First-principles data

Formula; Space group; Case; Method; Remark; E_vac − E_VBM [eV]
(11-20)-oriented rhombohedral ordered ZnS0.4Se0.2Te0.4 surface; R3m; 6.0 Å film; HISS+SOC; -; 6.25
rhombohedral YHBrI; R3m; sheet, 3 layers; HSE06+D3; doubtful; 6.86
(11-20)-oriented trigonal SrGeTeO6 surface; P312; 5.1 Å film; DFT-HSE06; -; 7.10
RhSbSe4; -; sheet; DFT-r2SCAN; -; 5.86
(110)-oriented cubic HfNiGe surface; F-43m; 12.3 Å film; DFT-r2SCAN; -; 4.16
(11-20)-oriented trigonal Hf2CN4 surface; P-3m1; 7.0 Å film; DFT-r2SCAN; -; 5.17
Ba3GeO; Pnma; (001) surface, 7.4 Å film; r2SCAN+D3(BJ); -; 1.79
orthorhombic ytterbium dibromide (YbBr2); Pnnm; (010) surface, 10.1 Å film; DFT-PBEsol; 4f levels left out; 7.36
TlNi3O6; C2/m; (010) surface, 16.9 Å film; DFT-HSE06; -; 6.41
(11-20)-oriented trigonal ScCuSe2 surface; P3m1; 15.5 Å film; r2SCAN+SOC; -; 4.96
As2Se3; -; sheet; r2SCAN+D3(BJ)-ATM; -; 5.46
(11-20)-oriented rhombohedral ordered Mg0.4Cd0.6S surface; R-3m; 7.5 Å film; DFT-r2SCAN; -; 5.41